Simulation summary

PBE+D3(BJ) run on orthorhombic ordered Hg₀.₅Mg₀.₅Se₀.₅Te₀.₅ in Pmm2, #25 finished: average volume per atom = 31.0 Å3/atom
PET-OMAD-S (machine-learned potential) run on orthorhombic WSnO₅ in Pmn2₁, #31 finished: average volume per atom = 14.0 Å3/atom
LDA run on ScSbSeTe2 in R3m, -1% biaxial strain in the (0001) plane finished: E_strain = 1.649 meV per atom, mean in-plane stress (negative in compression) = -0.958 GPa
SevenNet-l3i5 (machine-learned potential) run on Te2SiO6 in P21/c finished: incompressibility = 37 GPa
rev-vdW-DF2 run on hexagonal CrWP₂Cl₂ in P-6m2, #187, at p = 0.5 GPa finished: theoretical band gap E_g = 0.00 eV
PBEsol run on θ-Al₂O₃ in C2/m, #12, -1% biaxial strain parallel to (001) finished: reciprocal of the direction-averaged inverse hole effective mass = 4.149 mₑ, E_strain = 2.429 meV per atom, mean in-plane stress (negative in compression) = -3.769 GPa
LDA run on monoclinic ordered Ta₀.₅Nb₀.₅As₀.₂₅P₀.₇₅ in C2, #5, +2% strain along the [100] axis, no transverse cell relaxation finished: theoretical band gap E_g = 0.00 eV
PBEsol run on rhombohedral FeBiO₃ in R3c, #161, in the ferromagnetic phase finished: ΔE_f = -1.23 eV per atom
PBEsol run on tetragonal B₂Te₅ in I4/m, #87 finished: reciprocal of the direction-averaged inverse hole effective mass = 0.294 mₑ
LDA run on cubic InP in F-43m, #216, (001)-plane biaxial strain: -4.5%, cell clamped out of plane finished: theoretical smallest direct gap = 0.630 eV; vs measured: unstrained InP (F-43m): band gap = 1.35 eV (300 K)
PBE+D3(BJ) run on monoclinic ZrCl₄ in P2/c, #13, under +3.6% shear between [001] and [010] finished: mean nearest-neighbor separation = 2.392 Å, min. Cl–1NN distance = 2.322 Å, distance from Cl to its farthest first-shell neighbor = 2.686 Å
vdW-DF-C09 run on CsCl-type RhMg finished: average DOS within approximately ±0.2 eV of the Fermi level = 0.605 states/eV per atom, Fermi velocity averaged over the Fermi surface = 6.141 10⁵ m/s
PBEsol run on Y2InGaO6 in P-6m2, +1% uniaxial strain along [11-20] finished: lattice constant c = 11.76 Å, density = 5.766 g/cm3, mean nearest-neighbor separation = 2.056 Å, min. In–1NN distance = 2.078 Å, distance from In to its farthest first-shell neighbor = 2.118 Å, mean strain normal to the load axis = -0.352 %
SCAN run on delafossite GaCuO₂ in R-3m, #166 finished: effective mass of electrons = 0.48 mₑ
r²SCAN run on hexagonal RhHfGe in P-62m, #189, at p = 6 GPa finished: theoretical band gap E_g = 0.00 eV
PBE run on orthorhombic NbFeSn₂O₆ in Pmm2, #25 finished: maximum spin magnetic moment on a single atom = 3.890 μ_B